Simulation summary

CsCl-type AlRu | PBE | N(E) within ~0.2 eV of E_F: 0.813 states/eV per atom | mean magnitude of the group velocity on the Fermi surface: 5.452 10⁵ m/s
Ba2ZnOsO6 [Fm-3m] | r²SCAN | N(E) within ~0.2 eV of E_F: 0.460 states/eV per atom | spin polarization near the Fermi level: 100 % | max. atomic spin moment m_s: 1.381 μB
KFeSSe [Cc] | WC (remark: not the ground state) | N(E) within ~0.2 eV of E_F: 0.489 states/eV per atom | spin polarization near the Fermi level: 48.39 % | max. atomic spin moment m_s: 2.130 μB
PbSi4C4Sn [P3m1], +2.4% biaxial strain in the (0001) plane, other dimensions held | rSCAN | N(E) within ~0.2 eV of E_F: 0.164 states/eV per atom